Calculated properties

* hydroxylated α-cristobalite SiO2(101) (single silanols, 4.9 OH/nm²), N atom (bonded to 2 C and Ga; accepting an H bond from O; one of 2 alike) of intact adsorbed Ga(NMe2)3, θ = 0.61 nm⁻²: PBEsol ΔSCF on r2SCAN+rVV10 geometries (remark: its lab check passed, but had no case like this; at best metastable, as a reacted form is lower) binding energy Eb of the nitrogen 1s level with respect to the vacuum level of the surface without adsorbates (calibrated to one measured line) 404.22 eV
* amorphous Si3N4 with 4.3 NH2 and 4.3 NH per nm², surface N atom (bonded to 3 H and Si; donating 2 H bonds to Cl, donating an H bond to N; 0.9 Å below the adsorbate-free surface's top heavy atom) beside intact adsorbed TaCl5, coverage 0.86 per nm²: PBEsol ΔSCF on r2SCAN+rVV10 geometries (remark: its lab check passed, but had no case like this; one small patch, and a learned potential made the glass; the surface is metastable, as it has a lower form; a bond of the surface opens) binding energy Eb of the nitrogen 1s level with respect to the vacuum level of the surface without adsorbates (calibrated to one measured line) 403.64 eV, N 1s CLS relative to the substrate component 2.48 eV
* bare Ru(0001), N atom (in H3NSi3; bonded to 3 Si, and to Ru of the surface) of reacted trisilylamine (split into H6NSi3 (on Ru) and 3 × H (on Ru)), coverage 0.99 per nm²: r2SCAN ΔSCF on r2SCAN+rVV10 geometries (remark: its lab check passed, but had no case like this; other products may be lower) N 1s BE (vs. EF, one-point calibration to experiment) 397.22 eV